{"formula": "hexagonal InGa4Bi", "sg": "P6/mmm, hexagonal", "xc": "r2SCAN", "imaginary part of the interband dielectric function at 0.5 eV": 102, "imaginary part of the interband dielectric function at 0.75 eV": 80, "imaginary part of the interband dielectric function at 1 eV": 66, "imaginary part of the interband dielectric function at 1.25 eV": 51, "imaginary part of the interband dielectric function at 1.5 eV": 43, "imaginary part of the interband dielectric function at 2 eV": 34}